cubic PtAl in P213, isolated 1.22 nm thick (100) slab, 10 atomic layers, both faces Al/Pt-terminated and cut 0.92 Å above the next Al/Pt layer, with 4.2 N atoms/nm² adsorbed in an ordered layer on the top face by RPBE on rescaled r2SCAN geometries -> N(EF) per atom of the conductor 0.211 states/(eV atom)
cubic HfN in Fm-3m, freestanding 0.62-nm-diameter nanowire oriented along the [100] direction, 12 atoms per repeat, as Hf6N6 by PBEsol + non-self-consistent spin-orbit coupling on rescaled r2SCAN geometries -> Fermi-level DOS per atom 0.423 states/(eV atom)
Ti72Al18C10 with an amorphous structure, melt-quenched by DFT (PBEsol) (remark: a learned potential made the glass) -> g(EF) 1.1 states/(eV atom)
hexagonal Ru in P63/mmc, isolated 0.68 nm thick (11-20) slab, 5 atomic layers, with 5 F atoms/nm² adsorbed in an ordered layer on the top face by RPBE on rescaled r2SCAN geometries (remark: functionals differ widely on its moments) -> N(EF) per atom of the conductor 1.34 states/(eV atom)